amorphous InZnO_x (In/Zn = 1/2), Zn atom (bonded to 4 O; 2.49 Å from the defect) at an O vacancy holding two H (charge +2; as one H on metal and a hydroxyl; the missing O was bonded to 1 In and 3 Zn; nearest metals Zn at 1.7 Å, In at 1.9 Å, Zn at 2.2 Å, Zn at 2.7 Å and In at 3.3 Å) / r2SCAN meta-GGA (remark: such values missed their lab check; a learned potential made the glass) / quadrupole coupling C_Q of ⁶⁷Zn 33.7 MHz / field-gradient asymmetry η 0.76
amorphous GaZnO_x (Ga/Zn = 1/5), Zn atom (bonded to 4 O; 3.65 Å from the defect) at an O vacancy holding one H (charge -1; as H on metal; the missing O was bonded to 4 Zn; nearest metals Zn at 1.6 Å, Zn at 1.8 Å, Zn at 2.1 Å, Zn at 2.3 Å and Zn at 3.1 Å) / HSE06 on r2SCAN geometries (remark: such values missed their lab check; a learned potential made the glass; it may ionize in a larger cell; metals trap two of the electrons, and in HSE06 such forms are almost never as stable as charge +1) / quadrupole coupling C_Q of ⁶⁷Zn 13.9 MHz
amorphous In-Ga-Zn oxide (In:Ga:Zn = 1:3:6), Zn atom (bonded to 4 O at 1.95 to 2.06 Å), defect-free, quenched sample 8 / LAK on r2SCAN geometries (remark: such values missed their lab check; a learned potential made the glass) / quadrupole coupling C_Q of ⁶⁷Zn 8.7 MHz
amorphous Ga-Zn oxide (Ga:Zn = 1:1), Zn atom (bonded to 4 O; 3.53 Å from the defect) at an O vacancy (charge 0; the missing O was bonded to 1 Ga and 2 Zn; nearest metals Ga at 1.5 Å, Zn at 1.6 Å, Zn at 1.7 Å, Zn at 3.5 Å and Zn at 3.6 Å) / LAK on r2SCAN geometries (remark: such values missed their lab check; a learned potential made the glass) / quadrupole coupling C_Q of ⁶⁷Zn 29.2 MHz
amorphous phase of In-Ga-Zn-O with 1:1:2 cation stoichiometry, Zn atom (bonded to 4 O; 3.44 Å from the defect) at an O vacancy holding two H (charge 0; as two H on metals; the missing O was bonded to 2 In and 2 Zn; nearest metals Zn at 1.8 Å, In at 2.2 Å, In at 2.4 Å, Zn at 2.6 Å and Ga at 3.3 Å) / LAK on r2SCAN geometries (remark: such values missed their lab check; a learned potential made the glass) / quadrupole coupling C_Q of ⁶⁷Zn 42.9 MHz
amorphous phase of In-Ga-Zn-O with 2:1:3 cation stoichiometry, Zn atom (bonded to 4 O; 3.67 Å from the defect) at an O vacancy holding two H (charge +2; as one H on metal and a hydroxyl; the missing O was bonded to 3 In and 1 Zn; nearest metals In at 2.0 Å, Zn at 2.3 Å, In at 2.4 Å, In at 2.8 Å and Zn at 2.8 Å) / r2SCAN meta-GGA (remark: such values missed their lab check; a learned potential made the glass; the sign means little, as η is near 1) / quadrupole coupling C_Q of ⁶⁷Zn -19.5 MHz / field-gradient asymmetry η 0.99
amorphous InZnO_x (In/Zn = 1/3), Zn atom (bonded to 4 O; 2.91 Å from the defect) at interstitial H (charge +1; as a hydroxyl; nearest metals Zn at 2.3 Å, Zn at 2.5 Å, In at 2.6 Å, In at 2.9 Å and Zn at 2.9 Å) / r2SCAN meta-GGA (remark: such values missed their lab check; a learned potential made the glass; includes a lasting rearrangement of the glass; the sign means little, as η is near 1) / quadrupole coupling C_Q of ⁶⁷Zn -17.5 MHz / field-gradient asymmetry η 0.98
amorphous GaZnO_x (Ga/Zn = 5/1), Zn atom (bonded to 4 O; 3.30 Å from the defect) at an O vacancy (charge +2; the missing O was bonded to 2 Ga and 1 Zn; nearest metals Zn at 2.2 Å, Ga at 2.4 Å, Ga at 2.9 Å, Zn at 3.3 Å and Ga at 3.3 Å) / r2SCAN meta-GGA (remark: such values missed their lab check; a learned potential made the glass; includes a lasting rearrangement of the glass) / quadrupole coupling C_Q of ⁶⁷Zn 34.0 MHz / field-gradient asymmetry η 0.60
amorphous Ga-Zn oxide (Ga:Zn = 1:2), Zn atom (bonded to 4 O; 2.89 Å from the defect) at interstitial H (charge -1; as H on metal; nearest metals Zn at 1.6 Å, Zn at 2.0 Å, Zn at 2.7 Å, Zn at 2.9 Å and Zn at 3.0 Å) / LAK on r2SCAN geometries (remark: such values missed their lab check; a learned potential made the glass; usually not the lowest form at this charge; includes a lasting rearrangement of the glass) / quadrupole coupling C_Q of ⁶⁷Zn 23.2 MHz
amorphous GaZnO_x (Ga/Zn = 2/1), Zn atom (bonded to 5 O at 1.95 to 2.36 Å), non-defective cell, melt-quench realization 3 / LAK on r2SCAN geometries (remark: such values missed their lab check; a learned potential made the glass) / quadrupole coupling C_Q of ⁶⁷Zn -15.3 MHz
amorphous phase of In-Ga-Zn-O with 1:1:4 cation stoichiometry, Zn atom (bonded to 4 O; 3.77 Å from the defect) at an O vacancy with one H 3.6 Å away (charge -1; as H on metal; the missing O was bonded to 2 In and 2 Zn; the metals nearest to the vacant site are In at 1.8 Å, In at 2.1 Å, Zn at 2.3 Å, Zn at 2.4 Å and In at 3.5 Å) / r2SCAN meta-GGA (remark: such values missed their lab check; a learned potential made the glass; it may ionize in a larger cell; metals trap two of the electrons, and in HSE06 such forms are almost never as stable as charge +1) / quadrupole coupling C_Q of ⁶⁷Zn -26.4 MHz / field-gradient asymmetry η 0.53
amorphous In-Ga-Zn oxide (In:Ga:Zn = 5:1:6), Zn atom (bonded to 5 O; to 4 O without the defect; 2.44 Å from the defect) at interstitial H (charge -1; as a hydroxyl; nearest metals Zn at 2.3 Å, Zn at 2.4 Å, Zn at 2.5 Å, In at 2.5 Å and Zn at 2.8 Å) / r2SCAN meta-GGA (remark: such values missed their lab check; a learned potential made the glass; it may ionize in a larger cell; metals trap two of the electrons, and in HSE06 such forms are almost never as stable as charge +1) / quadrupole coupling C_Q of ⁶⁷Zn -13.8 MHz / field-gradient asymmetry η 0.52
amorphous In-Ga-Zn oxide (In:Ga:Zn = 2:1:2), Zn atom (bonded to 3 O; to 4 O without the defect; 1.46 Å from the defect) at an O vacancy (charge 0; the missing O was bonded to 1 In and 3 Zn; nearest metals Zn at 1.5 Å, In at 1.9 Å, Zn at 2.3 Å, Zn at 2.5 Å and Zn at 3.7 Å) / LAK on r2SCAN geometries (remark: such values missed their lab check; a learned potential made the glass; the sign means little, as η is near 1) / quadrupole coupling C_Q of ⁶⁷Zn 19.0 MHz
amorphous InZnO_x (In/Zn = 1/5), Zn atom (bonded to 4 O at 1.93 to 2.03 Å), non-defective cell, melt-quench realization 6 / r2SCAN with semicore states (remark: such values missed their lab check; a learned potential made the glass) / quadrupole coupling C_Q of ⁶⁷Zn 11.6 MHz
amorphous InZnO_x (In/Zn = 2/1), Zn atom (bonded to 4 O; 2.26 Å from the defect) at interstitial H (charge -1; as H on metal; nearest metals Zn at 1.8 Å, In at 1.9 Å, Zn at 2.3 Å, Zn at 2.9 Å and In at 3.5 Å) / r2SCAN meta-GGA (remark: such values missed their lab check; a learned potential made the glass; usually not the lowest form at this charge) / quadrupole coupling C_Q of ⁶⁷Zn 26.3 MHz / field-gradient asymmetry η 0.89
amorphous In-Ga-Zn oxide (In:Ga:Zn = 5:1:3), Zn atom (bonded to 4 O; 3.11 Å from the defect) at interstitial H (charge -1; as a hydroxyl; nearest metals Zn at 2.4 Å, Zn at 2.5 Å, In at 2.7 Å, In at 3.0 Å and Zn at 3.1 Å) / HSE06 on r2SCAN geometries (remark: such values missed their lab check; a learned potential made the glass; it may ionize in a larger cell; metals trap two of the electrons, and in HSE06 such forms are almost never as stable as charge +1) / quadrupole coupling C_Q of ⁶⁷Zn 15.3 MHz
amorphous phase of In-Ga-Zn-O with 1:3:2 cation stoichiometry, Zn atom (bonded to 4 O; 3.72 Å from the defect) at interstitial H (charge -1; as H on metal; nearest metals Ga at 1.8 Å, In at 1.9 Å, Ga at 3.1 Å, Ga at 3.3 Å and Ga at 3.3 Å) / r2SCAN meta-GGA (remark: such values missed their lab check; a learned potential made the glass; usually not the lowest form at this charge; includes a lasting rearrangement of the glass) / quadrupole coupling C_Q of ⁶⁷Zn 22.8 MHz / field-gradient asymmetry η 0.59
amorphous phase of In-Ga-Zn-O with 1:2:1 cation stoichiometry, Zn atom (bonded to 5 O; 3.97 Å from the defect) at an O vacancy (charge 0; the missing O was bonded to 1 In and 2 Ga; nearest metals Ga at 1.6 Å, In at 1.9 Å, Ga at 2.4 Å, Zn at 2.8 Å and In at 3.6 Å) / HSE06 on r2SCAN geometries (remark: such values missed their lab check; a learned potential made the glass) / quadrupole coupling C_Q of ⁶⁷Zn 12.0 MHz
amorphous InZnO_x (In/Zn = 5/1), Zn atom (bonded to 4 O; 3.96 Å from the defect) at an O vacancy (charge +2; the missing O was bonded to 3 In; nearest metals In at 2.2 Å, In at 2.4 Å, In at 2.7 Å, Zn at 2.9 Å and In at 3.4 Å) / r2SCAN meta-GGA (remark: such values missed their lab check; a learned potential made the glass) / quadrupole coupling C_Q of ⁶⁷Zn 20.7 MHz / field-gradient asymmetry η 0.65
non-crystalline InGaZnO<sub>4</sub> formed by cooling at 3 kelvin per picosecond, Zn atom (bonded to 5 O; to 4 O without the defect; 3.72 Å from the defect) at an O vacancy (charge +2; the missing O was bonded to 2 In and 1 Ga; nearest metals In at 2.0 Å, Ga at 2.1 Å, Ga at 2.5 Å, In at 2.7 Å and Ga at 3.3 Å) / LAK on r2SCAN geometries (remark: such values missed their lab check; a learned potential made the glass) / quadrupole coupling C_Q of ⁶⁷Zn 15.3 MHz
amorphous phase of In-Ga-Zn-O with 4:2:3 cation stoichiometry, Zn atom (bonded to 4 O; 3.85 Å from the defect) at an O vacancy (charge 0; the missing O was bonded to 1 In, 1 Ga and 1 Zn; nearest metals Ga at 1.7 Å, Zn at 1.9 Å, In at 2.4 Å, Zn at 3.0 Å and Zn at 3.5 Å) / r2SCAN meta-GGA (remark: such values missed their lab check; a learned potential made the glass) / quadrupole coupling C_Q of ⁶⁷Zn 17.3 MHz / field-gradient asymmetry η 0.49
amorphous phase of In-Ga-Zn-O with 3:2:1 cation stoichiometry, Zn atom (bonded to 4 O; 2.57 Å from the defect) at an O vacancy (charge +2; the missing O was bonded to 1 In, 1 Ga and 1 Zn; nearest metals Ga at 2.2 Å, In at 2.5 Å, Zn at 2.6 Å, In at 3.1 Å and Ga at 3.5 Å) / LAK on r2SCAN geometries (remark: such values missed their lab check; a learned potential made the glass; the sign means little, as η is near 1) / quadrupole coupling C_Q of ⁶⁷Zn 23.8 MHz
amorphous phase of In-Ga-Zn-O with 2:1:1 cation stoichiometry, Zn atom (bonded to 4 O; 3.48 Å from the defect) at an O vacancy (charge +2; the missing O was bonded to 2 In, 1 Ga and 1 Zn; nearest metals In at 2.1 Å, Ga at 2.4 Å, In at 2.7 Å, Zn at 2.7 Å and In at 3.5 Å) / HSE06 on r2SCAN geometries (remark: such values missed their lab check; a learned potential made the glass) / quadrupole coupling C_Q of ⁶⁷Zn -19.7 MHz